First-principles data

SevenNet-l3i5 (machine-learned potential) run on Mo3W3Si2 (space group R32), +2% biaxial strain in the (0001) plane finished: strain-induced change in total energy = 9.804 meV atom⁻¹, mean in-plane stress σ∥ (positive = tensile) = 5.153 GPa